First-principles data

KP4N7 in Pnma, at 600 K | r2SCAN | lattice heat conductivity: 5.0 W/(m·K) | isotope-pure lattice thermal conductivity (LTC): 5.1 W/(m·K) | κph with boundary scattering for 100 nm grains: 4.2 W/(m·K) | lattice thermal diffusivity: 1.7 mm²/s | constant-volume heat capacity: 2.89 MJ/(m³ K) | heat-capacity-weighted anharmonic linewidth (% of frequency): 1.9
CsGaS3 in P2_1/c, 300 K | r²SCAN+rVV10 | κ_lat (a axis): 0.46 W/(m·K) | lattice thermal conductivity along [010]: 0.47 W/(m·K) | LTC along the c-axis: 0.82 W/(m·K)